Simulation summary

Q: What does transition-state theory on HSE06-D3(BJ)//r²SCAN+rVV10 give for the reaction [C4H10O3Si]H* + Ru(EtCp)2 → [C4H10O3Si]Ru(EtCp)* + EtCpH (Ru(EtCp)2 = bis(ethylcyclopentadienyl)ruthenium) at a full inhibitor layer of butyltrihydroxysilane (bound by Si(nBu)(OH)3 → SiC4H11O3* + H*; 2.8 per nm²) on methylated amorphous SiO2 with 2.8 × 10¹⁴ Si-CH3/cm² and 1.4 × 10¹⁴ OH/cm² (SiOCH model) (1.45 nm² surface unit cell, gas-phase pressure of 10 Pa) (remark: not checked against measurements; one patch of a glass that a learned potential made; the slab may have a lower form; with estimated vibrations)?
A: The Arrhenius activation energy of the reaction from the adsorbed state (250 °C) is 2.56 eV, the log10 of the rate constant of the reaction from the adsorbed state in s⁻¹ (250 °C) is -11.4, the log10 of the reverse rate constant in s⁻¹ (250 °C) is 5.7, the Arrhenius activation energy of desorption of the gaseous product (250 °C) is 1.28 eV, the log10 of the rate constant of desorption of the gaseous product in s⁻¹ (250 °C) is 6.9 and the log10 of the reaction probability per collision (250 °C) is -22.9.